DFT results

crystal, symmetry, method, result
Zn3Sn, P-1, r²SCAN, mean Bader charge (Zn) 0.02 e; mean Bader charge (Sn) -0.05 e
Cu1 Ga1 Te3 Zr1, P2₁/m, r2SCAN+rVV10, "band centre from the valence band top (filled shells, Zr 4d) -3.02 eV; electrons per atom (filled shells, Te 5s) 1.7; band centre from the valence band top (filled shells, Te 5s) -11.69 eV; electrons per atom (filled shells, Te 5p) 4.4; band centre from the valence band top (filled shells, Te 5p) -3.22 eV"
In2 Pd1 Pt1 Sr1, P4/nmm, r²SCAN, colour CIELAB (L*) 84; colour CIELAB (a*) -4; colour CIELAB (b*) 13; colour CIELAB (C*) 14
Al4 Au3 In1 Sr2, P4̄m2, r²SCAN, permittivity at 633 nm (ε1) -8.0; permittivity at 633 nm (ε2) 17
Au2 In3 Pt1 Sc2 Y1, Amm2, r²SCAN, mean Bader charge (Y) 1.73 e; mean Bader charge (Sc) 1.63 e; mean Bader charge (Pt) -1.66 e; mean Bader charge (Au) -1.79 e; mean Bader charge (In) 0.09 e
ordered Zr₀.₅Ti₀.₅Si, P2₁/m, r²SCAN, field gradient Vzz (Zr) -1.65 ×10²¹ V/m²; field gradient's asymmetry (Zr) 0.14; quadrupole coupling size (Zr) 7.00 MHz; highest NQR line (Zr) 2.09 MHz; field gradient Vzz (Ti) -0.35 ×10²¹ V/m²; field gradient's asymmetry (Ti) 0.95
La5Zn, P4/mmm, r²SCAN, log moment slope with log volume 1.75; hydrostatic bulk modulus 28.9 GPa
Y2CoC, Immm, r2SCAN+rVV10, resistivity times mean free path along worst axis 102 ×10⁻¹⁶ Ω m²
Y3TaPd12, P4/mmm, r²SCAN, nearest neighbours (Pd–Pd) 2.74 Å; nearest neighbours (Ta–Pd) 2.74 Å; nearest neighbours (Y–Pd) 2.85 Å
Bi1 H1 Sr1 Zn1, P3m1, r²SCAN, energy of formation -0.6 eV/atom
IrPdPt, P3m1, r²SCAN, unscreened plasma energy of free electrons 7.00 eV; least unscreened plasma energy over polarisations 6.43 eV; plasmonic quality −ε1/ε2 at 633 nm 1.2; sunlight absorbed by an opaque piece 18 %; daylight through a 10 nm film 16 %; width of hyperbolic range 0.00 eV
Sc4Ru2PdGa, R-3m, r²SCAN, nearest neighbours (Sc–Pd) 2.79 Å; nearest neighbours (Sc–Ru) 2.79 Å; nearest neighbours (Sc–Ga) 2.82 Å
In2 La1 Mg1, P4/mmm, r²SCAN, mean Bader charge (La) 1.12 e; mean Bader charge (Mg) 1.10 e; mean Bader charge (In) -1.11 e
In2 La1 Y2, Cmcm, r²SCAN, volume 30 Å³/atom
Cu1 I4 Ni1, C2, r2SCAN+U+rVV10, energy of formation -0.1 eV/atom
KEu4F10, I4/m, r²SCAN, volume 16 Å³/atom
SrPd2Al2, P4/nmm, r²SCAN, bulk modulus 86 GPa
C₈H₁₈BrNO₂SZn, P1̄, r2SCAN+rVV10, nearest neighbours (H–C) 1.09 Å; nearest neighbours (C–O) 1.27 Å; nearest neighbours (N–C) 1.34 Å; nearest neighbours (O–S) 1.54 Å; nearest neighbours (Zn–O) 1.97 Å; nearest neighbours (Zn–Br) 2.41 Å
Ni2FeGe, P21/m, r²SCAN, volume 12 Å³/atom
In3AlP4, P-43m, r²SCAN, "electrons per atom (filled shells, In 5s) 1.0; band centre from the valence band top (filled shells, In 5s) -5.86 eV; electrons per atom (filled shells, In 5p) 1.7; electrons per atom (filled shells, Al 3p) 1.7; electrons per atom (filled shells, P 3p) 3.9; band centre from the valence band top (filled shells, P 3p) -2.47 eV"
Ag5 Br2 S4 V1, Amm2, r²SCAN, "electrons per atom (filled shells, Br 4p) 5.6; band centre from the valence band top (filled shells, Br 4p) -2.51 eV"
Co1 La3 Sn1, P1̄, r²SCAN, volume 28 Å³/atom
SrTaO2N, Ama2, r²SCAN, mean electron mass 0.51 m_e
As1 Fe2 S3, Pm, r²SCAN, mean Bader basin volume (Fe) 9.5 Å³; mean Bader basin volume (As) 16.6 Å³; mean Bader basin volume (S) 16.6 Å³